Computed values

Within r²SCAN shifted to the HSE06 gap, CaCdSnF6 (space group P312, trigonal) is found to have a refractive index at 589 nm (across c) of 1.68 and a refractive index at 589 nm (along c) of 1.67. Within r2SCAN, YAg4Zn2 (space group I4/mmm) is found to have a nearest neighbours (Zn–Zn) of 2.62 Å, a nearest neighbours (Ag–Ag) of 2.73 Å and a nearest neighbours (Y–Ag) of 2.98 Å. Within r2SCAN, CsZnP3O9 (space group R3, rhombohedral) is found to have an energy above hull of 0.0 meV/atom, a cohesive energy of 5.01 eV/atom and a density of 3.16 g/cm³. RbPoO2(OH) (space group P-1, triclinic) was studied in r²SCAN shifted to the HSE06 gap, where its onset of direct absorption at 1 per μm equals 4.97 eV, its theoretical onset above band gap equals 0.54 eV, its onset of direct absorption at 10 per μm equals 5.25 eV, its direct absorption at 589 nm equals 0.00 per μm and its efficiency of an ideal solar cell 0.5 μm thick by direct absorption equals 0.0 %. Within r2SCAN, Ta2Mn3Sn (space group P6_3/mmc, hexagonal) is found to have a mean Bader basin volume (Ta) of 17.6 Å³, a mean Bader basin volume (Mn) of 13.4 Å³ and a mean Bader basin volume (Sn) of 19.6 Å³. YRhIn (space group Pnma, orthorhombic) was studied in r2SCAN, where its colour CIELAB (L*) equals 78, its colour CIELAB (a*) equals -1, its colour CIELAB (b*) equals -4 and its colour CIELAB (C*) equals 5. Within r2SCAN, Co10SnB3 (space group Fm-3m, cubic) is found to have an electrons per atom (filled shells, B 2p) of 2.8 and a band centre from the Fermi level (filled shells, B 2p) of -4.45 eV. La3MgN (space group Pmmm, orthorhombic) was studied in r²SCAN+rVV10, where its interband ε2 (0.5 eV) equals 64, its interband ε2 (0.75 eV) equals 38, its interband ε2 (1 eV) equals 27, its interband ε2 (1.25 eV) equals 21, its interband ε2 (1.5 eV) equals 18 and its interband ε2 (2 eV) equals 12. Within r2SCAN, CrCoP (space group Pnma, orthorhombic) is found to have a states at the Fermi level of 0.49 per eV per atom. SrCuScSe3 (space group P21/m) was studied in r2SCAN, where its volume equals 23.5 Å³ per atom. ScPdPtIn (space group F-43m) was studied in r2SCAN, where its colour CIELAB (L*) equals 70, its colour CIELAB (a*) equals 17, its colour CIELAB (b*) equals 9 and its colour CIELAB (C*) equals 19. Within r2SCAN, Mn7Fe3 (space group P21) is found to have a states at the Fermi level of 0.71 per eV per atom.